Calculated properties

appearance of Br⁺ from gaseous AlHBr under electron impact (co-products: AlH + 2 e⁻) by PBE0-D3(BJ)//ωB97X-D3(BJ) (remark: not checked against measurements) => thermochemical threshold energy at 0 K 14.87 eV
gas-phase dissociative electron attachment e⁻ + BMe2(OH) → BMe(OH)⁻ + CH3 by r2SCAN-D4//ωB97X-D3(BJ) (remark: not checked against measurements) => thermochemical threshold energy at 0 K 4.12 eV
gas-phase dissociative electron attachment e⁻ + GaCl2(OiPr) → GaCl(OiPr)⁻ + Cl by ωB97M-V//ωB97X-D3(BJ) (remark: not checked against measurements) => thermochemical threshold energy at 0 K 1.44 eV
appearance of H⁺ from gaseous CHF2I under electron impact (co-products: CF2I + 2 e⁻) by r2SCAN-D4//ωB97X-D3(BJ) => thermochemical threshold energy at 0 K 17.54 eV
gas-phase dissociative ionization e⁻ + SiMe2(OiPr) → SiMe2 + OiPr⁺ (rearranged) + 2 e⁻ by CCSD(T)//ωB97X-D3(BJ) (remark: not checked against measurements) => thermochemical threshold energy at 0 K 9.53 eV
gas-phase ion-pair formation e⁻ + Mo(iPr)F5 → MoF5⁻ + iPr⁺ + e⁻ by PBE0-D3(BJ)//ωB97X-D3(BJ) (remark: not checked against measurements) => thermochemical threshold energy at 0 K 5.20 eV
gas-phase ion-pair formation e⁻ + SiMe2(SMe) → SiMe2⁺ + SMe⁻ + e⁻ by CCSD(T)//ωB97X-D3(BJ) (remark: not checked against measurements) => thermochemical threshold energy at 0 K 8.70 eV
the gas-phase dissociative ionization e⁻ + SnCl3(NHMe) → SnCl3 + NHMe⁺ (rearranged) + 2 e⁻ by ωB97M-V//ωB97X-D3(BJ) (remark: not checked against measurements) => thermochemical threshold energy at 0 K 8.67 eV
gas-phase electron-impact dissociative ionization Ca(allyl) + e⁻ → Ca⁺ + allyl + 2e⁻ by PBE0-D3(BJ)//ωB97X-D3(BJ) (remark: not checked against measurements) => thermochemical threshold energy at 0 K 7.65 eV
gas-phase dissociative electron attachment e⁻ + ZnMe(nBu) → ZnMe⁻ + nBu by r2SCAN-D4//ωB97X-D3(BJ) (remark: not checked against measurements) => thermochemical threshold energy at 0 K 1.97 eV
appearance of I⁺ from gaseous SiBr2I2 under electron impact (co-products: SiBr2I + 2 e⁻) by B2GP-PLYP-D3(BJ)//ωB97X-D3(BJ) (remark: not checked against measurements) => thermochemical threshold energy at 0 K 13.16 eV
the gas-phase dissociative electron attachment e⁻ + c-C4H8 → C4H7⁻ (SMILES [CH]1CCC1) + H, parent molecule: cyclobutane by ωB97M-V//ωB97X-D3(BJ) (remark: not checked against measurements) => thermochemical threshold energy at 0 K 4.31 eV
the gas-phase dissociative electron attachment e⁻ + SnBr3I → SnBr3 + I⁻ by B2GP-PLYP-D3(BJ)//ωB97X-D3(BJ) (remark: not checked against measurements) => thermochemical threshold energy at 0 K -0.54 eV
the gas-phase dissociative ionization e⁻ + LuCl2 → LuCl + Cl⁺ + 2 e⁻ by B2GP-PLYP-D3(BJ)//ωB97X-D3(BJ) (remark: not checked against measurements) => thermochemical threshold energy at 0 K 17.26 eV
gas-phase dissociative ionization e⁻ + AlMe2(Me-amd) → AlMe2 + Me-amd⁺ (rearranged) + 2 e⁻, Me-amd: N,N'-dimethylacetamidinato by B2GP-PLYP-D3(BJ)//ωB97X-D3(BJ) (remark: not checked against measurements) => thermochemical threshold energy at 0 K 13.33 eV
gas-phase dissociative electron attachment e⁻ + MePO3H2 → CH3P(O)OH + OH⁻, parent molecule: methylphosphonic acid by PBE0-D3(BJ)//ωB97X-D3(BJ) (remark: not checked against measurements) => thermochemical threshold energy at 0 K 3.35 eV
gas-phase ion-pair formation e⁻ + ZnMe(hmds) → ZnMe⁺ + hmds⁻ + e⁻, hmds: bis(trimethylsilyl)amido by r2SCAN-D4//ωB97X-D3(BJ) (remark: not checked against measurements) => thermochemical threshold energy at 0 K 8.87 eV
dissociative electron attachment to gas-phase P2H4 yielding H⁻ and PH2PH, parent molecule: diphosphane by B2GP-PLYP-D3(BJ)//ωB97X-D3(BJ) (remark: not checked against measurements) => thermochemical threshold energy at 0 K 2.72 eV
gas-phase dissociative ionization e⁻ + AsHMe2 → AsMe2 + H⁺ + 2 e⁻ by B2GP-PLYP-D3(BJ)//ωB97X-D3(BJ) (remark: not checked against measurements) => thermochemical threshold energy at 0 K 16.54 eV
gas-phase dissociative electron attachment e⁻ + SnMe3(OiPr) → SnMe2(OiPr)⁻ + CH3 by PBE0-D3(BJ)//ωB97X-D3(BJ) (remark: not checked against measurements) => thermochemical threshold energy at 0 K 0.94 eV
electron-attachment-induced fragmentation of vapor-phase WO2Br into WO2⁻ and neutral Br by PBE0-D3(BJ)//ωB97X-D3(BJ) (remark: not checked against measurements; includes a large, rough spin-orbit shift) => thermochemical threshold energy at 0 K 2.17 eV
the gas-phase dissociative ionization e⁻ + SnF4(AsH3) → SnF3(AsH3)⁺ + F + 2 e⁻ by B2GP-PLYP-D3(BJ)//ωB97X-D3(BJ) (remark: not checked against measurements) => thermochemical threshold energy at 0 K 12.29 eV
appearance of O⁺ from gaseous GeOF under electron impact (co-products: GeF + 2 e⁻) by r2SCAN-D4//ωB97X-D3(BJ) (remark: not checked against measurements) => thermochemical threshold energy at 0 K 17.96 eV
gas-phase dissociative electron attachment e⁻ + SnH(OMe)3 → Sn(OMe)3⁻ + H by B2GP-PLYP-D3(BJ)//ωB97X-D3(BJ) (remark: not checked against measurements) => thermochemical threshold energy at 0 K -0.18 eV
appearance of I⁺ from gaseous SiBrI under electron impact (co-products: SiBr + 2 e⁻) by CCSD(T)//ωB97X-D3(BJ) (remark: not checked against measurements) => thermochemical threshold energy at 0 K 13.07 eV
the gas-phase dissociative electron attachment e⁻ + SeH(OMe) → Se(OMe)⁻ + H by PBE0-D3(BJ)//ωB97X-D3(BJ) (remark: not checked against measurements) => thermochemical threshold energy at 0 K 1.11 eV
gas-phase dissociative ionization e⁻ + SiMe(OH)2 → SiMe(OH)⁺ + OH + 2 e⁻ by B2GP-PLYP-D3(BJ)//ωB97X-D3(BJ) (remark: not checked against measurements) => thermochemical threshold energy at 0 K 12.01 eV
gas-phase dissociative ionization e⁻ + Hf(MeCp)Me → HfMe⁺ + MeCp + 2 e⁻ by ωB97M-V//ωB97X-D3(BJ) (remark: not checked against measurements; spin-contaminated) => thermochemical threshold energy at 0 K 10.68 eV
gas-phase dissociative electron attachment e⁻ + SMe → CH3 + S⁻, parent molecule: methanethiyl radical by ωB97M-V//ωB97X-D3(BJ) (remark: not checked against measurements) => thermochemical threshold energy at 0 K 1.05 eV
the gas-phase dissociative ionization e⁻ + SiF3(Me-amd) → SiF3 + Me-amd⁺ (rearranged) + 2 e⁻, Me-amd: N,N'-dimethylacetamidinato by B2GP-PLYP-D3(BJ)//ωB97X-D3(BJ) (remark: not checked against measurements) => thermochemical threshold energy at 0 K 12.87 eV
dissociative electron attachment to gas-phase WCl2(NH2) yielding Cl⁻ and WCl(NH2) by PBE0-D3(BJ)//ωB97X-D3(BJ) (remark: not checked against measurements; a ground state's spin is unsure) => thermochemical threshold energy at 0 K 1.09 eV
electron-impact ion-pair formation from gas-phase CrF5 giving CrF4⁺ and F⁻ by PBE0-D3(BJ)//ωB97X-D3(BJ) (remark: not checked against measurements) => thermochemical threshold energy at 0 K 9.95 eV